Simulation summary

The (0 1 0) surface plane of CN2NbTa2 [Amm2, No. 38] (4.6 Å thick) was studied in DFT (PBE), where its specific surface energy equals 3.19 J/m2.

The (1 0 0) surface plane of orthorhombic Ag3Sn (12.2 Å thick) was studied in PBE+D3(BJ) (remark: doubtful: it includes the strain energy of another functional's geometry), where its specific surface energy equals 1.07 J/m2.

The (1 0 0) surface plane of gallium orthoniobate [I-4m2, No. 119] (5.7 Å thick) was studied in DFT (PBEsol), where its specific surface energy equals 0.81 J/m2.

The (0 1 0) surface plane of Ni3PdSi4 [P21/m, No. 11] (3.4 Å thick) was studied in DFT (PBE), where its specific surface energy equals 1.57 J/m2.

Within revPBE+D3(BJ), the (11-20) surface plane of indium gallium zinc oxide [R3m, No. 160] (5.0 Å thick) (remark: doubtful: it includes the strain energy of another functional's geometry) is found to have a specific surface energy of 1.45 J/m2.

The (1 0 0) surface plane of GeRu2Si [P21, No. 4] (9.5 Å thick) was studied in vdW-DF-cx (remark: doubtful: it includes the strain energy of another functional's geometry), where its specific surface energy equals 2.20 J/m2.

Within DFT (PBE), the (10-10) surface plane of AgSiY [P-62m, No. 189] (18.0 Å thick) (remark: doubtful: it includes the strain energy of another functional's geometry) is found to have a specific surface energy of 1.54 J/m2.

The (1 0 0) surface plane of AsNbPTa [Imm2, No. 44] (8.4 Å thick) was studied in PET-MAD-S 1.6 (machine-learned potential), where its specific surface energy equals 2.54 J/m2.

The (11-20) surface of Li3Sb [P63/mmc] (11.4 Å film) was studied in PBE+D3 (remark: doubtful: it includes the strain energy of another functional's geometry), where its specific surface energy equals 0.78 J/m2.

The (0001) surface plane of Mo4Ta [R-3m, No. 166] (9.1 Å thick) was studied in PET-OMat-S (machine-learned potential), where its specific surface energy equals 2.85 J/m2.

The (0 1 0) surface plane of PdSi2Ti [P21/m, No. 11] (3.5 Å thick) was studied in PET-OMat-S (machine-learned potential), where its specific surface energy equals 1.27 J/m2.

Within DFT (PBE), the (001) surface of monoclinic InGaO3 [C2/m] (17.7 Å film) (remark: doubtful: it includes the strain energy of another functional's geometry) is found to have a specific surface energy of 1.28 J/m2.

Within DFT-LDA, the (11-20) surface of GaAlO3 [R3c] (9.7 Å film) is found to have a specific surface energy of 2.06 J/m2.

Within PET-OMat-S (machine-learned potential), the (11-20) surface of PdNiIn3 [P3m1] (6.7 Å film) is found to have a specific surface energy of 0.77 J/m2.

Within DFT (PBEsol), the (0 1 0) surface plane of GeHfSiTi [Pm, No. 6] (16.5 Å thick) is found to have a specific surface energy of 1.86 J/m2.

The (0 1 0) surface plane of Al2Ga2Sr [C2/m, No. 12] (4.4 Å thick) was studied in PET-OMat-S (machine-learned potential), where its specific surface energy equals 0.71 J/m2.

Within r2SCAN meta-GGA, the (001) surface of FeB4 [Pnnm] (6.0 Å film) (remark: doubtful: it includes the strain energy of another functional's geometry) is found to have a specific surface energy of 2.62 J/m2.

The (1 0 0) surface plane of HfO10Zr4 [I4/m, No. 87] (8.0 Å thick) was studied in DFT-LDA (remark: doubtful: it includes the strain energy of another functional's geometry), where its specific surface energy equals 2.68 J/m2.

The (100) surface of BaFeCoAs2 [I-4m2] (3.9 Å film) was studied in MACE-MPA-0 (machine-learned potential), where its specific surface energy equals 0.96 J/m2.

The (11-20) surface plane of CHfNZr [R3m, No. 160] (8.2 Å thick) was studied in DFT (PBE), where its specific surface energy equals 3.01 J/m2.

Within DFT (PBE), the (110) surface of Nb2RhGa [Pmmm] (6.9 Å film) (remark: doubtful: it includes the strain energy of another functional's geometry) is found to have a specific surface energy of 1.68 J/m2.

The (1 0 0) surface plane of Si2TaTi [Immm, No. 71] (3.6 Å thick) was studied in PET-MAD-S 1.6 (machine-learned potential), where its specific surface energy equals 2.03 J/m2.

The (0 1 0) surface plane of C2MoS2W [Cm, No. 8] (3.7 Å thick) was studied in DFT (PBE) (remark: doubtful: it includes the strain energy of another functional's geometry), where its specific surface energy equals -0.66 J/m2.

Within DFT-LDA, the (11-20) surface plane of CuPt-ordered AsGa2P (7.8 Å thick) (remark: doubtful: it includes the strain energy of another functional's geometry) is found to have a specific surface energy of 0.86 J/m2.

Within DFT (PBEsol), the (1 1 0) surface plane of AlMoTi2 [Fm-3m, No. 225] (6.7 Å thick) is found to have a specific surface energy of 2.28 J/m2.

The (100) surface of TiNbO4 [P-421m] (9.5 Å film) was studied in MACE-MPA-0 (machine-learned potential), where its specific surface energy equals 0.60 J/m2.

The (1 0 0) surface plane of GePd2Si [Pmn21, No. 31] (3.5 Å thick) was studied in rev-vdW-DF2 (remark: doubtful: it includes the strain energy of another functional's geometry), where its specific surface energy equals 1.31 J/m2.

The (1 0 1) surface plane of As2Co2Sr [I4/mmm, No. 139] (3.7 Å thick) was studied in DFT (PBE), where its specific surface energy equals 0.97 J/m2.

The (1 0 0) surface plane of CoMn2NiP2 [Pmn21, No. 31] (3.4 Å thick) was studied in MACE-MPA-0 (machine-learned potential), where its specific surface energy equals 1.84 J/m2.

Within DFT (PBE), the (0 1 0) surface plane of O6Pb2TaY [Amm2, No. 38] (12.4 Å thick) is found to have a specific surface energy of 0.55 J/m2.

Within MACE-MPA-0 (machine-learned potential), the (001) surface of CoCu3 [Cmcm] (5.3 Å film) is found to have a specific surface energy of 1.64 J/m2.

Within SCAN, the (0001) surface of MoSn2 [P6222] (4.9 Å film) (remark: doubtful: it includes the strain energy of another functional's geometry) is found to have a specific surface energy of 1.18 J/m2.